Calculated properties

| formula | case | method | result |
|---|---|---|---|
| gaseous GeClI2⁺ | singlet, cation of: chlorodiiodogermyl radical | ωB97X-D3(BJ) | d(Ge–Cl) 2.062 angstrom; center–ligand internuclear distance R(Ge–I) 2.378 angstrom; ∠Cl–Ge–I 118 °; θ(I–Ge–I) 124 ° |
| the transition state of the gas-phase abstraction GeCl4 + SiH3 → GeCl3 + SiH3Cl | doublet path | ωB97X-D3(BJ) | r(Ge–Cl) for the bond being broken 2.26 angstrom; Mayer bond order of the breaking Ge–Cl bond 0.81; length of the developing silicon–chlorine bond 2.56 angstrom; Mayer bond index for the forming Si-Cl bond 0.38 |
| gaseous GeCl(OEt) | name: chloro(ethoxo)germanium | ωB97X-D3(BJ) | d(Ge–Cl) 2.211 angstrom; d(Ge–O) 1.758 angstrom; ∠Cl–Ge–O 101 ° |
| gaseous GeCl2 | name: germanium dichloride | ωB97X-D3(BJ) | center–ligand internuclear distance R(Ge–Cl) 2.172 angstrom; θ(Cl–Ge–Cl) 99 ° |
| gaseous GeCl3(NSi2H6) | NSi2H6: disilylamido | PBE0-D3(BJ) | coordination bond length Ge-Cl, central atom to ligand 2.125 angstrom; coordination bond length Ge-N, central atom to ligand 1.796 angstrom; intrinsic atomic orbital partial charge on the central germanium 1.12 e; QTAIM charge on the central Ge 2.05 e |
| gaseous GeCl3Br | name: bromotrichlorogermane | ωB97X-D3(BJ) | center–ligand internuclear distance R(Ge–Cl) 2.111 angstrom; d(Ge–Br) 2.255 angstrom; ∠Br–Ge–Cl 110 °; θ(Cl–Ge–Cl) 109 ° |
| gaseous GeCl2(NHMe2) | - | PBE0-D3(BJ) | coordination bond length Ge-Cl, central atom to ligand 2.251 angstrom; coordination bond length Ge-N, central atom to ligand 2.164 angstrom; intrinsic atomic orbital partial charge on the central germanium 0.51 e; QTAIM charge on the central Ge 1.11 e |
| the transition state of the gas-phase protolysis GeCl4 + HCOOH → GeCl3OCHO + HCl | singlet path | ωB97X-D3(BJ) | r(Ge–Cl) for the bond being broken 2.65 angstrom; Mayer bond order of the breaking Ge–Cl bond 0.46; r(H–O) for the bond being broken 1.23 angstrom; Mayer bond order of the breaking H–O bond 0.42; length of the developing germanium–oxygen bond 1.86 angstrom; Mayer bond index for the forming Ge-O bond 0.72 |